transition-state theory on optB88-vdW//r²SCAN+rVV10 (no better than guessing on published processes) run on bare Cu(111) versus hydroxylated monoclinic ZrO2(-111), with 4.5 bridging OH per nm², initial uptake of HfCl4 after the inhibitor butylphosphonic acid (100 Pa; a full layer wherever it stays), precursor at 10 Pa (remark: r2SCAN+rVV10 missed its lab check on sticking probabilities; first steps on ideal surfaces, not a film's selectivity; the limits are for a further step that takes 1 s or no time; this approach missed its lab check on selectivity; uptake on Cu(111) is rough; uptake on ZrO2 is rough) finished: lower bound on the base-10 logarithm of the uptake rate on Cu(111) relative to ZrO₂ at 150 °C = -17.3, lower bound on the base-10 logarithm of the uptake rate on Cu(111) relative to ZrO₂ at 250 °C = -12.1, lower bound on the base-10 logarithm of the uptake rate on Cu(111) relative to ZrO₂ at 350 °C = -12.2, upper end of the range of log10(rate on Cu(111) / rate on ZrO₂) for uptake at 150 °C = -5.9, upper end of the range of log10(rate on Cu(111) / rate on ZrO₂) for uptake at 250 °C = -4.9, upper end of the range of log10(rate on Cu(111) / rate on ZrO₂) for uptake at 350 °C = -4.1